According to r2SCAN, La3AgO6 [P2/m] has a mean distance from the Ag site to its 4 nearest neighbours of 2.005 Å.
According to N12, V3WCo4Ge4 [Pm] has an energy of formation of -0.4 eV per atom.
At the r2SCAN level, PtPd2Zn6 [C2/m] (under biaxial strain of -1.5% in the (001) plane) shows a longest distance from Pd to its first shell of neighbours of 2.845 Å and a strain normal to the (001) plane of 2.453 %.
According to MS2, LaN (lanthanum nitride) [Fm-3m] (constrained to the ThN lattice) has a density of states within about 0.2 eV of the Fermi level of 0.177 states/eV per atom and a mean Fermi velocity of 3.826 10⁵ m/s.
According to PET-OMat-S (machine-learned potential), SrPt2Zn3 [C2/m] has a shear modulus (Hill average) of 17.46 GPa, a Young's modulus (Hill average) of 48.26 GPa, an energy relative to the P6/mmm structure of 29.19 meV/atom, a Poisson's ratio (Hill average) of 0.382, a longitudinal speed of sound in a polycrystal of 3.146 km/s and a transverse speed of sound in a polycrystal of 1.376 km/s.
At the revPBE0 level, InS (indium monosulfide) [P-3m1] shows a calculated smallest direct gap of 2.436 eV. As measured, InS (β, orthorhombic) has a smallest direct gap of 2.58 eV.
At the r2SCAN level, Mg2MnWO6 [P21/c] (spins ferromagnetic) shows a net moment of 0.5 μB per atom.
According to SOGGA, RhCo3Al4 [P4/mmm] (under uniaxial strain of +2.25% in the [001] direction) has an energy relative to the unstrained cell of 4.224 meV/atom and a uniaxial stress, positive in tension of 4.675 GPa.
According to HSE06, PuSe2 (plutonium diselenide) [P4/nmm] (under biaxial strain of +1% in the (001) plane) has a density of states within about 0.2 eV of the Fermi level of 0.160 states/eV per atom, a spin polarisation near the Fermi level of 19.13 % and a largest spin moment on one atom of 4.777 μB.
According to PBEsol, MnSn2 [I4/mcm] (+0.8% uniaxial strain along [001]) has a net moment of 0.7 μB per atom.
At the DD-r2SCANH level, Ba2ZnSeO6 [R-3m] shows a calculated smallest direct gap of 3.849 eV.
According to r2SCAN, Al5AgSeS7 [R3m] has a calculated smallest direct gap of 1.895 eV.
At the HSE06 level, Na2ZrSeO6 [R-3] shows an energy of formation of -1.9 eV per atom.
At the MS0 level, WTi2Mo2C5 [R3m] (under biaxial strain of -3.6% in the (0001) plane) shows a calculated band gap of 0.0 eV.
At the rVV10 level, C18H14N2O2Te2 [P21/c] shows an energy of formation of -0.1 eV per atom.
At the r2SCAN level, AlAuB4 [P6/mmm] (12 GPa) shows a lattice constant a of 2.987 Å, a lattice constant c of 6.969 Å, a density of 8.238 g/cm³, a mean distance to the nearest neighbour of 1.969 Å, a shortest distance from Al to its first shell of neighbours of 2.278 Å and a longest distance from Al to its first shell of neighbours of 2.278 Å.
At the r2SCAN level, RbZn4As3 [P4/mmm] (under biaxial strain of +1% in the (001) plane) shows an energy relative to the unstrained cell of 1.163 meV/atom and a mean in-plane stress, positive in tension of 0.986 GPa.
At the HSE06 level, Ag2InGaSeTe3 [Cm] (Cm configuration, 67% heteroatomic pairs) (remark: doubtful: it includes the strain energy of another functional's geometry) shows an energy relative to the P1 order with 67% unlike pairs of 20.95 meV/atom.
According to GLLB-SC, Pb5CdSe3Te3 [P3m1] (under biaxial strain of -4.5% in the (11-20) plane) has a mean electron mass of 0.19 electron masses.
At the PBEsol level, RbInAs [C2/m] shows a bulk modulus of 25 GPa.
According to HSE06, Cs2PdF3Br [Amm2] has a volume of 27 Å³ per atom.
At the MACE-MPA-0 (machine-learned potential) level, FePtAl [P63/mmc] shows a lowest optical phonon at the zone centre (negative if imaginary) of -62.43 cm⁻¹.
According to PBEsol, NiAg2Cu2Ir2 [P1] (P1 configuration, 68% heteroatomic pairs) has a density of states within about 0.4 eV of the Fermi level of 1.108 states/eV per atom and an energy relative to the Cm order with 82% unlike pairs of -24.38 meV/atom.
According to BEEF-vdW, RuBi2AlO6 [R-3] has a net moment of 0.1 μB per atom.